First-principles data

r2SCAN predicts that interstitial Re (Re_i) diffusion in cobalt disilicide (CoSi2) (Fm-3m, #225) has a Bader charge of Re in the lowest-energy configuration of -0.68 e, a magnetic moment of Re in the lowest-energy state of 0 Bohr magnetons, a relaxation volume Ω_rel of the lowest-energy state of 11.5 Å^3, a closest Re-Si contact in the lowest-energy structure of 2.46 Å and a closest Re-Co contact in the lowest-energy structure of 2.65 Å.
r2SCAN predicts that (100) cleavage through a layer of substitutional Re on Mo sites in molybdenum (Mo) (Im-3m, #229) (rhenium sheet concentration 2.52/nm², equivalent to 1 in every 4 primitive planar cells, neutral supercell, to be split at an interlayer distance of 1.58 Å, Re in the still intact crystal) (remark: r2SCAN probably overstates the clean faces' magnetism) has a QTAIM atomic charge q(Re) of -0.81 e, a d_min(Re-Mo) of 2.727 Å and a dilation normal to the plane of the sheet of -0.01 Å.
r2SCAN predicts that vacancy-mediated migration of Re in rhodium aluminide (RhAl) (Pm-3m, #221) (replacing aluminum, with an aluminum-site vacancy as its partner) has a Bader charge of Re in the lowest-energy configuration of 0.22 e, a magnetic moment of Re in the lowest-energy state of 1.55 Bohr magnetons, a relaxation volume Ω_rel of the lowest-energy state of -1.0 Å^3, a closest Re-Rh contact in the lowest-energy structure of 2.59 Å and a closest Re-Al contact in the lowest-energy structure of 2.95 Å.
r2SCAN+rVV10 predicts that one Re atom on a free-standing octahedral (1T) HfSe2 monolayer missing one Se atom from the upper face and a nearest Se atom from the lower face (adatom at its binding site) has a Bader effective charge of Re, positive for electron loss of -0.99 e, a local magnetic moment on the Re atom from Hirshfeld partitioning of 0.79 Bohr magnetons, a total spin moment M_tot of 1 Bohr magnetons, a shortest Re–Hf interatomic distance of 2.50 Å and a shortest Re–Se interatomic distance of 2.86 Å.
r2SCAN gives Re replacing Os at the I2 fault, (0001) plane, in osmium (Os) (P63/mmc, #194) a Bader charge on Re at the site closest to the fault plane of 0.47 e, a nearest-neighbour distance of Re at the site closest to the fault plane of 2.675 Å, a Bader charge of Re far from the fault of 0.50 e, a shortest bond length of Re in the bulk-like region away from the fault of 2.673 Å and a relaxation volume far from the fault of 0.6 Å^3.
r2SCAN predicts that substitutional Re on the Zr site in amorphous Ru50Zr50 (unweighted average over sites) (remark: a learned potential made the glass) has a Bader effective charge of Re, positive for electron loss of -0.24 e, a QTAIM atomic volume of Re of 19.4 Å^3, a magnetic moment of Re of 0 Bohr magnetons and a NN distance around Re of 2.41 Å.
r2SCAN predicts that Re on Al's site in NbAl3 (I4/mmm) (the lowest of the inequivalent sites) has a QTAIM atomic charge q(Re) of -3.40 e, a local magnetic moment on Re of 0 Bohr magnetons, a V_rel of 2.7 Å^3, a d_min(Re-Nb) of 2.68 Å and a d_min(Re-Al) of 2.69 Å.
r2SCAN predicts that Re migration by the vacancy mechanism in Mo3Al (Pm-3n) (on Mo's site, paired with a vacancy of Mo) has a QB(Re, TS) from Bader charge analysis of -1.48 e, a local magnetic moment on Re in the transition state of 0 Bohr magnetons, a transition-state relaxation volume of -1.3 Å^3, a shortest Re-Mo interatomic distance at the saddle point of 2.45 Å and a shortest Re-Al interatomic distance at the saddle point of 2.69 Å.